First-principles data

Within optB88-vdW//rev-vdW-DF2, the reaction Ru(C6H6)(chd)(g) + SiH3CH3(g) → RuSi(s) + 13/6 C6H6(g) + 7/2 H2(g) (chd: 1,3-cyclohexadiene) (remark: this method missed its lab check, putting depositions too far uphill) is found to have an electronic reaction energy of -1.52 eV, a reaction free energy with each gas at 1 bar (200 °C) of -4.03 eV, a reaction free energy with each gas at 1 bar (300 °C) of -4.46 eV and a reaction free energy with each gas at 1 bar (400 °C) of -4.90 eV.
the reaction 2 MoOF4(g) + 3/2 CH3OH(g) → Mo(s) + MoO2F2(g) + 3/2 CO(g) + 6 HF(g) was studied in optB88-vdW//rev-vdW-DF2 (remark: this method missed its lab check, putting depositions too far uphill), where its electronic reaction energy equals 4.74 eV, its reaction free energy with each gas at 1 bar (200 °C) equals 1.13 eV, its reaction free energy with each gas at 1 bar (300 °C) equals 0.45 eV and its reaction free energy with each gas at 1 bar (400 °C) equals -0.24 eV.
the reaction Ru(C6H6)(tmm)(g) + 11 O3(g) → Ru(s) + C6H6(g) + 4 CO2(g) + 11 O2(g) + 3 H2O(g) (tmm: trimethylenemethane) was studied in optB88-vdW//rev-vdW-DF2 (remark: this method missed its lab check, putting depositions too far uphill), where its electronic reaction energy equals -39.68 eV, its reaction free energy with each gas at 1 bar (200 °C) equals -44.31 eV, its reaction free energy with each gas at 1 bar (300 °C) equals -45.32 eV and its reaction free energy with each gas at 1 bar (400 °C) equals -46.30 eV.
the reaction Rh(MeCp)(chd)(g) + 6 (CH3)2NNH2(g) → Rh(s) + C6H6(g) + 6 CH3NCH2(g) + 6 HCN(g) + 21/2 H2(g) (chd: 1,3-cyclohexadiene) was studied in RPBE//rev-vdW-DF2 (remark: this method missed its lab check, putting depositions too far uphill), where its electronic reaction energy equals 8.05 eV, its reaction free energy with each gas at 1 bar (200 °C) equals -6.41 eV, its reaction free energy with each gas at 1 bar (300 °C) equals -8.79 eV and its reaction free energy with each gas at 1 bar (400 °C) equals -11.21 eV.
the reaction 3 MoO2Br2(g) + 5 Si2Cl6(g) + 15 H2(g) → Mo3Si(s) + 3 SiBr2(g) + 6 SiO(g) + 30 HCl(g) was studied in optB88-vdW//rev-vdW-DF2 (remark: this method missed its lab check, putting depositions too far uphill), where its electronic reaction energy equals 32.85 eV, its reaction free energy with each gas at 1 bar (200 °C) equals 20.45 eV, its reaction free energy with each gas at 1 bar (300 °C) equals 17.96 eV and its reaction free energy with each gas at 1 bar (400 °C) equals 15.52 eV.
Within r2SCAN+rVV10//rev-vdW-DF2, the reaction Ir(acac)(CO)2(g) → Ir(s) + 2 CH2CO(g) + 1/2 C2H2(g) + 2 CO(g) + H2(g) (acac: acetylacetonate) (remark: this method missed its lab check, putting depositions too far uphill) is found to have an electronic reaction energy of 6.17 eV, a reaction free energy with each gas at 1 bar (200 °C) of 2.32 eV, a reaction free energy with each gas at 1 bar (300 °C) of 1.64 eV and a reaction free energy with each gas at 1 bar (400 °C) of 0.95 eV.
the reaction Co(acac)2(g) + 2/3 Si3H8(g) → CoSi2(s) + 3 C2H2(g) + 4 CO(g) + 20/3 H2(g) (acac: acetylacetonate) was studied in RPBE//rev-vdW-DF2 (remark: this method missed its lab check, putting depositions too far uphill), where its electronic reaction energy equals 10.04 eV, its reaction free energy with each gas at 1 bar (200 °C) equals 0.64 eV, its reaction free energy with each gas at 1 bar (300 °C) equals -1.01 eV and its reaction free energy with each gas at 1 bar (400 °C) equals -2.67 eV.
the reaction Ti(CH3)Cl3(g) + 13/2 [AlH(CH3)2]2(g) → Al3Ti(s) + 7 Al(CH3)3(g) + 3 Al(CH3)2Cl(g) + 13/2 H2(g) was studied in r2SCAN+rVV10//rev-vdW-DF2 (remark: this method missed its lab check, putting depositions too far uphill), where its electronic reaction energy equals 3.21 eV, its reaction free energy with each gas at 1 bar (200 °C) equals -3.32 eV, its reaction free energy with each gas at 1 bar (300 °C) equals -4.58 eV and its reaction free energy with each gas at 1 bar (400 °C) equals -5.83 eV.
the reaction MoCl4(g) + 2 Si2H6(g) → MoSi2(s) + 2 SiCl2(g) + 6 H2(g) was studied in RPBE//rev-vdW-DF2 (remark: this method missed its lab check, putting depositions too far uphill), where its electronic reaction energy equals -1.11 eV, its reaction free energy with each gas at 1 bar (200 °C) equals -3.94 eV, its reaction free energy with each gas at 1 bar (300 °C) equals -4.47 eV and its reaction free energy with each gas at 1 bar (400 °C) equals -5.00 eV.
Within rev-vdW-DF2, the reaction NiCp2(g) + 2 SiH4(g) → NiSi2(s) + 2 CpH(g) + 3 H2(g) (remark: this method missed its lab check, putting depositions too far uphill) is found to have an electronic reaction energy of -2.35 eV, a reaction free energy with each gas at 1 bar (200 °C) of -3.37 eV, a reaction free energy with each gas at 1 bar (300 °C) of -3.58 eV and a reaction free energy with each gas at 1 bar (400 °C) of -3.80 eV.
Within rev-vdW-DF2, the reaction RhF6(g) + 4 [Al(CH3)2Cl]2(g) + 9/2 H2(g) → RhAl(s) + 4 Al(CH3)Cl2(g) + 3 Al(CH3)F2(g) + 9 CH4(g) (remark: this method missed its lab check, putting depositions too far uphill) is found to have an electronic reaction energy of -17.75 eV, a reaction free energy with each gas at 1 bar (200 °C) of -21.80 eV, a reaction free energy with each gas at 1 bar (300 °C) of -22.72 eV and a reaction free energy with each gas at 1 bar (400 °C) of -23.60 eV.
the reaction 8/3 CoAl(s) + Co(CO)4(g) → 4/3 Al2O3(s) + 11/3 Co(s) + 4 C(s) was studied in RPBE//rev-vdW-DF2 (remark: this method missed its lab check, putting depositions too far uphill), where its electronic reaction energy equals -9.56 eV, its reaction free energy with each gas at 1 bar (200 °C) equals -7.69 eV, its reaction free energy with each gas at 1 bar (300 °C) equals -7.32 eV and its reaction free energy with each gas at 1 bar (400 °C) equals -6.94 eV.
Within r2SCAN+rVV10//rev-vdW-DF2, the reaction 2 Ru(acac)3(g) + 15 H2(g) + 3 SiH4(g) → Ru2Si3(s) + 15 C2H4(g) + 12 H2O(g) (acac: acetylacetonate) (remark: this method missed its lab check, putting depositions too far uphill) is found to have an electronic reaction energy of -2.28 eV, a reaction free energy with each gas at 1 bar (200 °C) of -7.28 eV, a reaction free energy with each gas at 1 bar (300 °C) of -8.80 eV and a reaction free energy with each gas at 1 bar (400 °C) of -10.24 eV.